Calculated properties

GaAl3PAs3 (space group Amm2) by r2SCAN -> a 3.979 Å, unit-cell parameter b 7.954 Å, length of lattice vector c 11.24 Å
CaLaAgSi3 (space group Fmmm), Al substituting for Si (site 1 of 2), 1 in 12 by PBEsol -> density of states N(E) averaged over approximately E_F ± 0.4 eV 0.361 states/eV per atom
(10-11) Pt2Cu surface (space group R-3m), film thickness 11.6 Å by BEEF-vdW -> calculated energy gap 0.0 eV
Al4GaN3As2 (space group P1) by PBEsol (remark: doubtful) -> CBM effective mass 0.29 m_e
Sr2ScO3F (space group P4/nmm), point defect V_{Sr}^{×} (22-fold site), 28 atoms per supercell by r2SCAN -> total magnetic moment per cell 2 μ_B, highest spin magnetic moment among all atomic sites 0.752 μ_B
Hf4SnS7Se3 (space group P3m1) by r2SCAN+rVV10 -> calculated largest energy gap near the Fermi level 0.791 eV, calculated energy gap between occupied and unoccupied states 0.791 eV
HfO2 (space group Pca21), (110) surface, 3.6 Å film by r2SCAN -> surface energy 1.3 J m⁻²
Ca3VN3 (space group Cmcm), (001) surface, 7.5 Å film by PBEsol -> ionization potential (IP) 3.0 eV
Pd2AuGa2 (space group P4/mbm), (100) surface, 7.1 Å film by HSE03+SOC -> workfunction 4.6 eV
PbMgAsO4F (space group C2/c) by PBEsol -> ΔE_f -1.9 eV per atom
(10-10) delafossite YCuO2 surface (space group R-3m), film thickness 6.1 Å by LDA (remark: doubtful: it includes the strain energy of another functional's geometry) -> surface energy 1.8 J m⁻²
post-titanite CaGe2O5 by LDA (remark: doubtful: it includes the strain energy of another functional's geometry) -> ΔE_f -2.5 eV per atom
Ti5Mn4Co (space group P4/mmm), point defect V_{Ti}^{×} (site 1 of 3), 40 atoms per supercell by PBEsol -> density of states N(E) averaged over approximately E_F ± 0.4 eV 0.964 states/eV per atom, spin polarization P close to the Fermi level -29.51 %, total magnetic moment per cell 12.19 μ_B, highest spin magnetic moment among all atomic sites 1.548 μ_B
Au3Sn4 (space group C2/m) by r2SCAN -> θ_D^el 144.8 K
NbPtCu4 (space group F-43m) by r2SCAN+SOC -> density of states N(E) averaged over approximately E_F ± 0.4 eV 0.462 states/eV per atom
filled skutterudite ThFe4P12, point defect Th_{Fe}^{×}, 34 atoms per supercell by PBEsol -> average outward breathing displacement of the defect's nearest neighbours 0.361 Å, maximum change in position of a host atom 1.041 Å
(100) CsLiCdTe2 surface (space group I-4m2), film thickness 6.9 Å by r2SCAN -> ionization potential (IP) 4.4 eV
Cs2NbOCl5 (space group I4mm), point defect V_{Cl}^{×} (site 2 of 2), 36 atoms per supercell by HSE06 -> calculated largest energy gap near the Fermi level 2.938 eV, total magnetic moment per cell 1 μ_B, highest spin magnetic moment among all atomic sites 0.389 μ_B
La2Sn5 (space group P2/m), point defect V_{Sn}^{×} (site 2 of 6), lanthanum-rich, 28 atoms/cell by HSE06 (remark: doubtful: it includes the strain energy of another functional's geometry) -> ΔE_f 0.2 eV
VFe2Ni3 (space group P4/mmm) by r2SCAN -> magnetic moment 1.2 μB per atom
Mg3Pb4S7 (space group R-3m), point defect V_{Mg}^{×} (site 2 of 2), 42 atoms per supercell by LDA (remark: doubtful: the cell isn't fully relaxed) -> calculated energy gap between occupied and unoccupied states 0.000 eV
Lu2S2Te (space group Immm) by r2SCAN -> a 4.083 Å, unit-cell parameter b 5.264 Å, length of lattice vector c 13.15 Å, crystal density 6.366 g/cc, nearest-neighbor distance averaged over all atoms 2.735 Å, mean Lu–neighbor distance (6 nearest neighbors) 2.783 Å
Cs2Ca2PAs (space group P4mm) by HSE06 -> calculated largest energy gap near the Fermi level 2.307 eV, calculated energy gap between occupied and unoccupied states 2.307 eV
SrCaRh2Ge2 (space group P4mm), Sc substituting for Ca, 1 in 4 by MS0 (remark: doubtful: it includes the strain energy of another functional's geometry) -> substitution energy E_sub -0.3 eV